Calculated properties

At the r2SCAN+rVV10 level, the band of the antisymmetric Hf-Cl stretch of Cl bonded to Hf (one mode per cell) at the reacting site after the step Zn-O-H* + HfCl4 → Zn-O-HfCl3* + HCl (earlier: ZnMe2 binds at O-H and loses Me as CH4, then H2O replaces the grafted group's Me with OH, releasing CH4) on SiO₂(101) (α-cristobalite, 4.9 single silanols/nm²) (in-plane cell area of 1.6 nm²) (remark: such values missed their lab check in r2SCAN+rVV10; the product may have lower forms; less sure, as it couples to atoms that were held) shows a harmonic vibrational frequency of 388 cm⁻¹ and an ω_harm (D in place of H) of 387 cm⁻¹.